- Gd3Lu5O12 (P1): r²SCAN electron DOS effective mass 0.41 m₀, NC (300 K) 6.6e+18 per cm³, energy separation to the next conduction band of the same spin 0.65 eV, absolute energy difference between the majority- and minority-spin conduction band edges 0.02 eV, hole effective mass 4.9 m₀, hole DOS effective mass 3.4 m₀
- La2CuSnS5 (Cmc21): HSE theoretical Eg^SOC 0.00 eV
- Hf4Rh2In5 (P2/m): r²SCAN shortest Hf–Rh bond length 2.66 Å, shortest Rh–In bond length 2.84 Å, dNN(In–In) 2.99 Å
- KPdRhF6 (Imma): r²SCAN mean net atomic charge of K from Bader analysis 0.94 e, mean net atomic charge of Pd from Bader analysis 1.32 e, mean net atomic charge of Rh from Bader analysis 1.68 e, mean net atomic charge of F from Bader analysis -0.66 e
- LaPtCu4 (P-6m2): r²SCAN La-5d N(EF) per eV per La atom 0.74, La-4f N(EF) per eV per La atom 0.051, Pt-5d N(EF) per eV per Pt atom 0.21, Cu-3d N(EF) per eV per Cu atom 0.12
- YPt3Ga6 (P21/m): r²SCAN enthalpy of formation -0.74 eV per atom
- C10H10N4O4S2 (P21/c): r2SCAN+rVV10 hole mass along the b-axis 4.0 m₀, hole mass mh at 15 degrees from [10−1] 6.7 m₀, hole mass mh at 34 degrees from [101] 8.4 m₀
- C1b MnAuSn: r²SCAN (remark: metallic, and in good metals electrons carry most of the heat) electronic thermal conductivity at 300 K from the Wiedemann–Franz law (PBEsol) 67 W/(m K), ratio of bulk to shear moduli (K/G) 3.22, longitudinal wave velocity 3.64 km s⁻¹, S-wave velocity VS 1.71 km s⁻¹, mean sound speed 1.92 km s⁻¹, Debye temperature (ΘD) 207 K, lower limit of lattice thermal conductivity 0.51 W/(m K)
- UCuPO (P4/nmm): r²SCAN electron DOS effective mass 2.7 m₀, NC (300 K) 1.1e+20 per cm³, energy separation to the next conduction band of the same spin 0.00 eV, hole effective mass 1.9 m₀, hole DOS effective mass 3.3 m₀, Nv at 300 K 1.5e+20 per cm³
- AgMg(CO3)2 (P-1): r²SCAN electron DOS effective mass 16 m₀, NC (300 K) 1.5e+21 per cm³, energy separation to the next conduction band of the same spin 4.13 eV, hole effective mass 3.9 m₀, hole DOS effective mass 5.9 m₀, Nv at 300 K 3.6e+20 per cm³
- TlOBr (Pmmn): r2SCAN+rVV10 mean net atomic charge of Tl from Bader analysis 1.47 e, mean net atomic charge of Br from Bader analysis -0.40 e, mean net atomic charge of O from Bader analysis -1.07 e
- Eu5Pt2 (C2/c): r²SCAN magnetic moment 5.20 μB per atom